Simulation summary

With HSE06, we obtain for a phosphorus–tantalum defect pair (P_S–Ta_Mo) in 2H-MoS2 (space group P6_3/mmc, no. 194) (remark: shallow levels aren't counted) a q_max (most positive stable charge) of 0 e and a most negative stable charge state of -2 e.
Calculations on the (110) surface of cubic LaAlO3 (space group Pm-3m) (ending in half a plane of O over LaAlO) with r2SCAN yield a displacement of surface oxygen atoms away from the middle of the slab of -0.31 Å.
With r2SCAN, we obtain for Cu3SbSe3 (space group Pnma) a first-neighbor distance r(Cu–Se) of 2.39 Å and a first-neighbor distance r(Sb–Se) of 2.61 Å.
Calculations on BeAl2SiN4(102) (space group I-42m, no. 121) (BeAl2SiN4 termination above BeAl2SiN4, from the bulk band edges) with r2SCAN yield an ionization potential of 6.63 eV.